Calculated properties

Crystal; Method; Remark; d_max(C-H) within the adsorbate [Å]; Longest intra-adsorbate C-C bond length [Å]
Al(CH₃CH(CH₂)CH₃)2(EtCp) adsorbed on Al/Ru-terminated RuAl(110); rev-vdW-DF2; "an adsorbate's ring lies on the surface, and has nearly left its metal; some starts fell apart, so it may be short-lived"; 1.16; 1.54